Calculated properties

Compound; Space group; Method; Result; lab value
aluminum phosphate; C2; DFT (r2SCAN); "density 1.96 g/cm³; cohesive energy 5.90 eV/atom"; AlPO4 (berlinite, P3121): density = 2.57 g/cm³
Pd3Cl8; C2/m; r2SCAN+rVV10; "density 3.80 g/cm³; cohesive energy 2.79 eV/atom"; -
LiBe2BO4; Pmn21; DFT (r2SCAN); "density 2.96 g/cm³; energy above competing phases 7 meV/atom; cohesive energy 6.10 eV/atom"; -
Na3BiOsVO8; P1; DFT (r2SCAN); "density 5.39 g/cm³; energy above competing phases 60 meV/atom; cohesive energy 4.74 eV/atom"; -